Br-doped InGaZnO4 (R3m, 2.78% of O sites substituted, 1.4×10²¹ cm⁻³), crystal with Ga and Zn in separate layers, periodic array of neutral dopants, site beside 1 Ga and 3 Zn, at the undoped r2SCAN lattice, site symmetry m by r2SCAN meta-GGA (remark: not checked against measurements; the cell's shape limits the site symmetry) -> mean nearest-neighbor distance of Br 2.450 Å, shortest nearest-neighbor distance of Br 2.421 Å, longest nearest-neighbor distance of Br 2.536 Å, displacement of Br from the lattice site 0.33 Å, mean nearest-neighbor distance of the replaced atom in the undoped host 1.988 Å
fluorinated MgO(111) (13.1 nm⁻² bridging F) after adsorption of 8.7 nm⁻² HF, reaction HF(g) → HF(surface, split or whole), 0.92 nm² surface cell by r²SCAN+rVV10 (remark: not checked against measurements; a rebuilt layer, which a real surface needn't reach) -> mean reaction energy (from zero up to this coverage) -1.29 eV, mean reaction energy (from 6.6 per nm² up to this coverage) -1.38 eV
c-Si, sodium-gold pair (Na_i–Au_Si), charge -1, spin 1/2, about C1 symmetry, nucleus: Si with 4 Si at 2.36 to 2.37 Å, 3.84 Å from the atom with the most spin by HSE06 hybrid DFT (remark: the isotropic part lacks core polarization) -> isotropic ²⁹Si hyperfine coupling a -26.8 MHz, axial ²⁹Si hyperfine coupling b (A∥ = a + 2b) -4.09 MHz
rutile TiO2 with 1 Bi for Ti and 1 interstitial H in 16 formula units, lowest arrangement found, stress-free, space group P1, the ideal rutile cell's axes a ≤ b by r²SCAN+rVV10 (remark: not checked against measurements; the rutile cell can't hold a distortion that may lower it) -> lattice constant a 4.596 Å, lattice constant b 4.675 Å, lattice constant c 2.998 Å, volume per formula unit 32.21 Å³, largest deviation of a cell angle from 90° 1.0 degrees
wurtzite ZnO (space group P63mc), Al on Zn's site next to Cu on Zn's site, charge +1, spin 1/2, about Cs symmetry, nucleus: O with 1 Al at 1.77 Å, 2 Zn at 2.01 to 2.02 Å and 1 Cu at 2.18 Å, 2.18 Å from the atom with the most spin by DD-PBE0 on HSE06 geometries -> isotropic ¹⁷O hyperfine coupling a 0.56 MHz, axial ¹⁷O hyperfine coupling b (A∥ = a + 2b) -1.52 MHz, quadrupole coupling eQVzz/h of ¹⁷O 0.97 MHz, net spin on the atom (in its Voronoi cell) 0.004 electrons
α-Al2O3 (space group R-3c), S on O's site, charge +1, spin 1/2, about C2 symmetry, nucleus: S with 4 Al at 2.13 to 2.28 Å, part of the defect and with the most spin by DD-PBE0 on HSE06 geometries (remark: this charge is never the stable one; the isotropic part lacks core polarization) -> isotropic ³³S hyperfine coupling a 26.5 MHz, axial ³³S hyperfine coupling b (A∥ = a + 2b) 74.8 MHz
cubic BN (space group F-43m, cubic), nitrogen-on-boron antisite defect (N_B), spin magnetic moments of 1 and 0 μB in charge states -1 and -2, respectively, metastable in charge state -1 by r²SCAN + one-dimensional multiphonon theory with HSE06 coupling (remark: such values missed their lab check badly, and real capture can be far faster) -> direct multiphonon capture cross-section at 300 K (electron capture at charge -1) 8.5e-19 cm²
hydrogen-passivated germanium (110) surface outside the reaction site, reaction Si2Cl6(g) → SiCl3* + SiCl3* (dissociative adsorption) at two bonded surface atoms (bare Ge and bare Ge), 1.36 nm² surface cell by rev-vdW-DF2//r²SCAN+rVV10 (remark: not checked against measurements) -> adsorption energy before reaction (negative if bound) -0.41 eV, reaction energy (from the separated reactants to the product) -1.15 eV